Compound	Case	Functional	Remark	Al 2p3/2 binding energy (referenced to the Fermi level, calibrated to one measured line) [eV]	Binding energy offset of the aluminum 2p3/2 photoemission peak from the substrate's own peak [eV]
adsorbate-free Al(111)	surface Al atom (bonded to 6 Al, and to Cl and Ta of the adsorbate; 0.3 Å above the adsorbate-free surface's top heavy atom) beside the adsorbed product of the step TaCl5 → TaCl4* + Cl*, surface coverage 0.91 nm⁻²	RPBE ΔSCF on r²SCAN+rVV10 geometries	its lab check passed, but had no case like this; the product may have lower forms	73.18	0.54